Simulation summary

Cd2Mg2STeSe2 (space group Amm2) was studied in DFT-r2SCAN, where its volume equals 28.2 Å³ per atom. Within DFT-r2SCAN, TaSi (space group Pnma) (+1% uniaxial strain along [001]) is found to have a volume of 15.2 Å³ per atom. Within DFT-HSE06, Y2BiO2 (space group I4/mmm) (+2.4% biaxial strain in the (100) plane) (remark: without LO-TO splitting) is found to have a top optical phonon of 534 cm⁻¹. Within DFT-r2SCAN, orthorhombic Al₂AsBi (space group C222, orthorhombic) is found to have a density of 5.175 g/cm³, a mean distance to the nearest neighbour of 2.545 Å, a lattice constant a of 6.029 Å, a lattice constant b of 17.94 Å, a lattice constant c of 6.015 Å and a mean distance from the Bi site to its 4 nearest neighbours of 2.721 Å.